Calculated properties

Si0.5Ge0.5(001)/SiO2 interface with Si0.5Ge0.5 pseudomorphically strained to Si, Si dangling bond (backed by two Si and one Ge, a centre of the Pb family) near the interface, 0.9 Å into the Si0.5Ge0.5 from interface 1, total charge 0, reaction: Si• + HF → Si-F + H
functional: r2SCAN+rVV10
remark: one path at one site in one model; the released atom ends up bonded, not free; an end point may not be fully relaxed; more than one step, with one saddle converged; not checked against measurements
relative energy of the transition state (zero: separated neutral dangling bond and HF gas molecule): 0.85 eV